Relaxed structures from a DFT study of the reaction ScI3* → ScI2* + I* on Al/Sc-terminated Al3Sc(111) precovered with 10.3 H per nm²

They can include metastable forms and reference structures, such as a clean host or a free molecule. Learned potentials proposed many of the starting structures, and made any amorphous part.

A slab (Al48H12Sc16), relaxed in rev-vdW-DF2 with the first 32 atoms held:
76
Lattice="11.5808 0 0 -5.7904 10.0292 0 0 0 22.5" pbc="T T F"
Sc 0 0 6
Al 2.895 0 6
Sc 5.79 0 6
Al 8.686 0 6
Al -1.448 2.507 6
Al 1.448 2.507 6
Al 4.343 2.507 6
Al 7.238 2.507 6
Sc -2.895 5.015 6
Al 0 5.015 6
Sc 2.895 5.015 6
Al 5.79 5.015 6
Al -4.343 7.522 6
Al -1.448 7.522 6
Al 1.448 7.522 6
Al 4.343 7.522 6
Al 1.448 0.836 8.364
Al 4.343 0.836 8.364
Al 7.238 0.836 8.364
Al 10.133 0.836 8.364
Sc 0 3.343 8.364
Al 2.895 3.343 8.364
Sc 5.79 3.343 8.364
Al 8.686 3.343 8.364
Al -1.448 5.85 8.364
Al 1.448 5.85 8.364
Al 4.343 5.85 8.364
Al 7.238 5.85 8.364
Sc -2.895 8.358 8.364
Al 0 8.358 8.364
Sc 2.895 8.358 8.364
Al 5.79 8.358 8.364
Al 5.761 1.649 10.728
Sc 8.637 1.696 10.679
Al -1.474 4.201 10.724
Al 1.466 4.189 10.734
Al 7.237 4.213 10.729
Al -2.887 6.675 10.71
Sc 0.012 6.684 10.736
Al 2.899 6.661 10.735
Al -1.437 9.19 10.719
Al 1.436 9.194 10.723
Al -0.021 1.659 10.78
Sc 2.869 1.664 10.766
Al 4.34 4.16 10.803
Sc 5.784 6.709 10.768
Al -4.323 9.198 10.755
Al 4.351 9.217 10.78
Al 8.67 0.039 13.005
Al 10.077 2.527 13.009
Al 3.02 0.007 13.145
Al 7.171 2.53 13.107
Sc -2.9 5.022 13.137
Al -0.007 4.952 13.118
Al 5.79 4.975 13.149
Al -4.29 7.471 13.058
Al -1.475 7.548 13.092
Al 1.523 7.544 13.117
Sc 0.044 9.999 13.126
Al 4.376 2.474 13.219
Al 1.4 2.554 13.169
Sc 2.881 5.019 13.153
Al 4.311 7.537 13.153
Sc -5.754 10.019 13.236
H -4.146 9.076 14.036
H 7.404 0.879 14.118
H 9.97 0.952 14.057
H 8.649 3.192 14.125
H -1.289 5.882 14.143
H 1.312 5.932 14.128
H 0.115 8.196 14.136
H 2.97 3.24 14.171
H 4.504 5.781 14.177
H 7.116 5.875 14.183
H 0.953 1.44 14.392
H 5.009 8.499 14.395
